First-principles data

At the r2SCAN+rVV10 level, a 5-atom Rh cluster on monolayer MoS2 (lowest form found, unreacted with the surface) (remark: this method missed its lab check; rests on an intact structure that is metastable against reacting with the surface) shows a ΔE of fission into supported clusters of size 3 and 2 of 1.40 eV.
According to r2SCAN+rVV10, a 5-atom Co cluster on TiN(111) terminated by a complete O layer at the positions of the next N layer (best structure from the search, no reaction with the substrate) (remark: this method missed its lab check; rests on an intact structure that is metastable against reacting with the surface; an idealized termination) has a ΔE of fission into supported clusters of size 3 and 2 of 1.44 eV.